{"compound": "Ni2CuZn5", "space_group": "I4/mmm", "method": "r2SCAN meta-GGA", "Ni 3d electron count per atom (filled states)": 9.1, "barycentre of the filled part of the Ni 3d band referenced to the Fermi energy [eV]": -1.77, "Cu 3d electron count per atom (filled states)": 9.8, "barycentre of the filled part of the Cu 3d band referenced to the Fermi energy [eV]": -3.36, "Zn 3d electron count per atom (filled states)": 10, "barycentre of the filled part of the Zn 3d band referenced to the Fermi energy [eV]": -7.79}
{"compound": "C8H20Cl2CoN4O4", "space_group": "P-1", "method": "r²SCAN+rVV10", "C 2p electron count per atom (filled states)": 2.9, "mean energy of the filled carbon 2p states measured from the valence band edge [eV]": -5.35, "O 2p electron count per atom (filled states)": 4.5, "mean energy of the filled oxygen 2p states measured from the valence band edge [eV]": -5.04, "Cl 3p electron count per atom (filled states)": 5.6, "mean energy of the filled chlorine 3p states measured from the valence band edge [eV]": -2.29}
{"compound": "Tl2SeBr4Cl2", "space_group": "I4/mmm", "method": "r²SCAN+rVV10", "Cl 3p electron count per atom (filled states)": 5.4, "mean energy of the filled chlorine 3p states measured from the valence band edge [eV]": -1.86}
{"compound": "La2SiAs", "space_group": "Cmcm", "method": "r²SCAN+rVV10", "La 5d electron count per atom (filled states)": 2.1, "La 4f electron count per atom (filled states)": 0.1, "barycentre of the filled part of the La 4f band referenced to the Fermi energy [eV]": -1.92, "Si 3p electron count per atom (filled states)": 2.8, "barycentre of the filled part of the Si 3p band referenced to the Fermi energy [eV]": -2.51, "As 4s electron count per atom (filled states)": 1.5}
{"compound": "C7H17Cl2F3N2O4Pt", "space_group": "P-1", "method": "r²SCAN+rVV10", "N 2p electron count per atom (filled states)": 3.6, "mean energy of the filled nitrogen 2p states measured from the valence band edge [eV]": -6.14, "H 1s electron count per atom (filled states)": 0.6, "mean energy of the filled hydrogen 1s states measured from the valence band edge [eV]": -5.85, "Pt 5d electron count per atom (filled states)": 7.9, "mean energy of the filled platinum 5d states measured from the valence band edge [eV]": -3.63}
{"compound": "Rb2BeSnTe4", "space_group": "Fddd", "method": "r²SCAN+rVV10", "Rb 4p electron count per atom (filled states)": 6.0, "mean energy of the filled rubidium 4p states measured from the valence band edge [eV]": -11.42, "Sn 5s electron count per atom (filled states)": 1.3, "mean energy of the filled tin 5s states measured from the valence band edge [eV]": -7.80, "Sn 5p electron count per atom (filled states)": 2.3, "Te 5s electron count per atom (filled states)": 1.7}
{"compound": "Mg3AgAu", "space_group": "Pm-3m", "method": "r2SCAN meta-GGA", "Ag 4d electron count per atom (filled states)": 9.9, "barycentre of the filled part of the Ag 4d band referenced to the Fermi energy [eV]": -5.30, "Au 5d electron count per atom (filled states)": 9.8, "barycentre of the filled part of the Au 5d band referenced to the Fermi energy [eV]": -5.20}
{"compound": "Hf6CoGe2", "space_group": "P-62m", "method": "r2SCAN meta-GGA", "Ge 4p electron count per atom (filled states)": 3.1, "barycentre of the filled part of the Ge 4p band referenced to the Fermi energy [eV]": -2.94}
{"compound": "Cd2Mn3O8", "space_group": "C2/m", "method": "r²SCAN+U", "Cd 4d electron count per atom (filled states)": 9.9, "mean energy of the filled cadmium 4d states measured from the valence band edge [eV]": -6.59, "Mn 3d electron count per atom (filled states)": 4.8, "mean energy of the filled manganese 3d states measured from the valence band edge [eV]": -4.06, "O 2p electron count per atom (filled states)": 5.0, "mean energy of the filled oxygen 2p states measured from the valence band edge [eV]": -3.02}
{"compound": "4H-BaCrO3", "space_group": "P63/mmc", "method": "r²SCAN+U", "Ba 5p electron count per atom (filled states)": 5.9, "barycentre of the filled part of the Ba 5p band referenced to the Fermi energy [eV]": -11.28, "Cr 3d electron count per atom (filled states)": 4.0, "barycentre of the filled part of the Cr 3d band referenced to the Fermi energy [eV]": -3.39, "O 2p electron count per atom (filled states)": 5.0, "barycentre of the filled part of the O 2p band referenced to the Fermi energy [eV]": -3.17}
{"compound": "UPuNiPt", "space_group": "F-43m", "method": "r2SCAN meta-GGA", "Pu 5f electron count per atom (filled states)": 5.5, "barycentre of the filled part of the Pu 5f band referenced to the Fermi energy [eV]": -1.20, "Ni 3d electron count per atom (filled states)": 8.8, "barycentre of the filled part of the Ni 3d band referenced to the Fermi energy [eV]": -1.76, "Pt 5d electron count per atom (filled states)": 8.6, "barycentre of the filled part of the Pt 5d band referenced to the Fermi energy [eV]": -4.22}
{"compound": "BaMg2Pd3", "space_group": "P6/mmm", "method": "r2SCAN meta-GGA", "Ba 5p electron count per atom (filled states)": 6.0, "barycentre of the filled part of the Ba 5p band referenced to the Fermi energy [eV]": -13.87, "Pd 4d electron count per atom (filled states)": 9.6, "barycentre of the filled part of the Pd 4d band referenced to the Fermi energy [eV]": -2.91}
{"compound": "Sc6PtSe2", "space_group": "P-62m", "method": "r2SCAN meta-GGA", "Sc 3d electron count per atom (filled states)": 1.9, "barycentre of the filled part of the Sc 3d band referenced to the Fermi energy [eV]": -1.69, "Pt 5d electron count per atom (filled states)": 8.9, "barycentre of the filled part of the Pt 5d band referenced to the Fermi energy [eV]": -4.20, "Se 4p electron count per atom (filled states)": 4.7, "barycentre of the filled part of the Se 4p band referenced to the Fermi energy [eV]": -5.10}
{"compound": "HfVO4", "space_group": "C2/m", "method": "r²SCAN+U", "Hf 5d electron count per atom (filled states)": 1.7, "mean energy of the filled hafnium 5d states measured from the valence band edge [eV]": -4.81, "V 3d electron count per atom (filled states)": 2.9, "mean energy of the filled vanadium 3d states measured from the valence band edge [eV]": -3.65, "O 2p electron count per atom (filled states)": 4.9, "mean energy of the filled oxygen 2p states measured from the valence band edge [eV]": -3.88}
{"compound": "Sr3TeO4I2", "space_group": "Amm2", "method": "r2SCAN meta-GGA", "Te 5s electron count per atom (filled states)": 1.4, "mean energy of the filled tellurium 5s states measured from the valence band edge [eV]": -8.15, "Te 5p electron count per atom (filled states)": 2.0, "mean energy of the filled tellurium 5p states measured from the valence band edge [eV]": -3.84, "I 5p electron count per atom (filled states)": 5.7, "mean energy of the filled iodine 5p states measured from the valence band edge [eV]": -1.52}
{"compound": "Ba8Sn2Bi", "space_group": "C2/m", "method": "r2SCAN meta-GGA", "Bi 6s electron count per atom (filled states)": 1.9, "barycentre of the filled part of the Bi 6s band referenced to the Fermi energy [eV]": -10.42, "Bi 6p electron count per atom (filled states)": 4.9, "barycentre of the filled part of the Bi 6p band referenced to the Fermi energy [eV]": -1.99}
{"compound": "Y2NiIrGa4", "space_group": "Amm2", "method": "r2SCAN meta-GGA", "Ga 4s electron count per atom (filled states)": 1.1, "barycentre of the filled part of the Ga 4s band referenced to the Fermi energy [eV]": -6.69, "Ga 4p electron count per atom (filled states)": 2.2, "barycentre of the filled part of the Ga 4p band referenced to the Fermi energy [eV]": -2.99}
{"compound": "TiCoRhIr", "space_group": "Pmmm", "method": "r2SCAN meta-GGA", "Ir 5d electron count per atom (filled states)": 8.0, "barycentre of the filled part of the Ir 5d band referenced to the Fermi energy [eV]": -3.21}
{"compound": "LiNb2O4", "space_group": "Pnnm", "method": "r2SCAN meta-GGA", "Nb 4d electron count per atom (filled states)": 3.1, "barycentre of the filled part of the Nb 4d band referenced to the Fermi energy [eV]": -3.56, "O 2p electron count per atom (filled states)": 4.9, "barycentre of the filled part of the O 2p band referenced to the Fermi energy [eV]": -4.67}
{"compound": "Pd8AgSb2", "space_group": "Immm", "method": "r2SCAN meta-GGA", "Sb 5p electron count per atom (filled states)": 3.2, "barycentre of the filled part of the Sb 5p band referenced to the Fermi energy [eV]": -4.68}
{"compound": "RbNaCoBr4", "space_group": "P21/m", "method": "r²SCAN+U+rVV10", "Rb 4p electron count per atom (filled states)": 6.0, "mean energy of the filled rubidium 4p states measured from the valence band edge [eV]": -9.35, "Co 3d electron count per atom (filled states)": 7.3, "mean energy of the filled cobalt 3d states measured from the valence band edge [eV]": -3.00, "Br 4p electron count per atom (filled states)": 5.6, "mean energy of the filled bromine 4p states measured from the valence band edge [eV]": -1.34}
{"compound": "CsHgF2", "space_group": "P21/c", "method": "r2SCAN meta-GGA", "Cs 5p electron count per atom (filled states)": 6.0, "mean energy of the filled cesium 5p states measured from the valence band edge [eV]": -6.76, "Hg 5d electron count per atom (filled states)": 9.9, "mean energy of the filled mercury 5d states measured from the valence band edge [eV]": -5.24, "F 2p electron count per atom (filled states)": 5.8, "mean energy of the filled fluorine 2p states measured from the valence band edge [eV]": -2.50}
{"compound": "Mg3Ir2PdIn3", "space_group": "P-62m", "method": "r2SCAN meta-GGA", "Ir 5d electron count per atom (filled states)": 8.4, "barycentre of the filled part of the Ir 5d band referenced to the Fermi energy [eV]": -2.15, "Pd 4d electron count per atom (filled states)": 9.4, "barycentre of the filled part of the Pd 4d band referenced to the Fermi energy [eV]": -3.46, "In 5s electron count per atom (filled states)": 1.3, "barycentre of the filled part of the In 5s band referenced to the Fermi energy [eV]": -6.03}
{"compound": "Au(AsF6)2", "space_group": "P-1", "method": "r²SCAN+rVV10", "F 2p electron count per atom (filled states)": 5.5, "mean energy of the filled fluorine 2p states measured from the valence band edge [eV]": -3.41}